Calculated properties

DD-PBE0 on HSE06 geometries predicts that the (Nᵢ + Nᵢ) complex in wurtzite AlN [No. 186] (charge -1, spin 1/2, about C1 symmetry, nucleus: Al with 5 N at 1.90 to 2.00 Å, 1.91 Å from the atom with the most spin) (remark: the sign means little, as η is near 1) has an e²qQ/h of ²⁷Al of -9.74 MHz.